{"formula": "the gas-phase dissociation RhI4⁺ (rearranged) → RhI3 + I⁺", "xc": "ωB97M-V//ωB97X-D3(BJ)", "remark": "not checked against measurements; includes a large, rough spin-orbit shift; unsure, as CCSD(T) disagrees; a ground state's spin is unsure", "dissociation energy D_0 [eV]": 3.17}
{"formula": "adsorbed CF2C(O)O on Ir(111)", "xc": "rev-vdW-DF2", "sum of net atomic Bader charges over the adsorbate [e]": -0.77, "ΔΦ upon adsorption (1 adsorbate per 1.03 nm²) [eV]": 0.27, "highest-frequency harmonic mode of the adsorbate [1/cm]": 1346}
{"formula": "gaseous InMe(NMe2)", "case": "name: (dimethylamido)(methyl)indium", "xc": "ωB97M-V//ωB97X-D3(BJ)", "In 5p character of the orbital vacated on vertical ionization [%]": 34, "In 5s character of the orbital vacated on vertical ionization [%]": 31, "C 2p character of the orbital vacated on vertical ionization [%]": 17, "N 2p character of the orbital vacated on vertical ionization [%]": 5, "weight of the vertical-ionisation hole orbital outside the span of the occupied free-atom shells [%]": 6, "rms radius of the orbital vacated by ionization without geometry relaxation [Å]": 1.9}
{"formula": "bare Cu(111) slab", "case": "bis(ethylcyclopentadienyl)ruthenium adsorbed on a full inhibitor layer of 3-hexyne (bound by hexyne → C6H9* + ½ H2; 2.7 per nm²), 10 Pa gas pressure, 1.48 nm² cell", "xc": "transition-state theory on r2SCAN+rVV10", "remark": "not checked against measurements; with estimated vibrations", "log10 θ_eq of the intact molecule at 250 °C, neglecting reactions": -8.7}
{"formula": "F-exchanged α-cristobalite SiO2(101) (initially 4.9 single silanols per nm², 4.9 OH per nm² replaced by F)", "case": "removal of one surface atom as SiF4(g), 1.63 nm² supercell", "xc": "HSE06//r2SCAN+rVV10", "remark": "not checked against measurements; an upper bound", "energy cost of removal at the easiest site found, with any ligands abstracted from the surface [eV]": 11.25}
{"formula": "gas-phase reaction WCl5(OH) → WCl4(OH) + Cl", "xc": "a collision-limit estimate on r2SCAN-D4//PBE0-D3(BJ)", "remark": "not checked against measurements", "upper-bound log10 k(p→∞) at 200 °C, with k in s⁻¹": -9.0, "upper-bound log10 k(p→∞) at 300 °C, with k in s⁻¹": -4.5, "upper-bound log10 k(p→∞) at 400 °C, with k in s⁻¹": -1.3}
{"formula": "transformation of SiHF(SiH3)2 plus H2O into SiF(OH)(SiH3)2 plus H2 under aqueous conditions", "case": "1 molar in pure water, molecules treated as undissociated, explicit solvent omitted", "xc": "LC-ωPBE-D3(BJ)/SMD//B3LYP-D4", "remark": "checked against only a few measurements", "Gibbs free energy of reaction at 25 °C [kJ mol⁻¹]": -70.8}
{"formula": "the reaction CH3OH* → CH3* + OH* on Si-terminated Mo3Si(110)", "xc": "rev-vdW-DF2", "remark": "not checked against measurements", "surface reaction energy ΔE, each adsorbate in its own cell [eV]": -1.05}
{"formula": "gas-phase dissociative ionization e⁻ + V(OMe)2 → V(OMe)⁺ + OCH3 + 2 e⁻", "xc": "CCSD(T)//ωB97X-D3(BJ)", "remark": "not checked against measurements", "thermodynamic threshold (T = 0 K) [eV]": 11.46}
{"formula": "bare W(110) slab", "case": "reaction [C2H3O2]* + HfCl4 → Cl* + [C2H3O2]HfCl3* at a full inhibitor layer of acetic acid (bound by AcOH → C2H3O2* + ½ H2; 7.4 per nm²), less one molecule per cell,, 10 Pa gas pressure, 1.48 nm² cell", "xc": "transition-state theory on rev-vdW-DF2//r2SCAN+rVV10", "remark": "not checked against measurements; with estimated vibrations", "Arrhenius activation energy E_a with the adsorbed state as initial state, T = 250 °C [eV]": 1.34, "log10 of the first-order rate constant for reaction of the adsorbed species, in s⁻¹, at 250 °C": -1.7, "log k_b (base 10, backward reaction, s⁻¹) at 250 °C": 10.2, "log10(r_fwd / s⁻¹) per site at 250 °C, reverse reaction neglected": -12.0}
{"formula": "B-niobium pentoxide", "case": "tantalum replacing niobium, optimal growth conditions for doping, Ta at -2.84 eV and Nb at -2.13 eV on a chemical-potential scale where the pure elements are 0", "xc": "r2SCAN with HSE06 band edges", "remark": "not checked against measurements", "formation energy (charge 0, Fermi level at VBM) [eV]": 0.01, "defect formation energy E^f for a mid-gap Fermi level [eV]": 0.01}
{"formula": "*CH3NH2 → *CH3NH + *H on the Al/Ir-terminated IrAl(110) facet", "xc": "rev-vdW-DF2", "length of the breaking N-H bond in the transition state [Å]": 1.63, "absolute value of the transition-state imaginary frequency, frozen slab [1/cm]": 563, "Bader charge on the adsorbate in the transition state (net) [e]": -0.47, "zero-point vibrational energy correction to the forward reaction barrier [eV]": -0.26}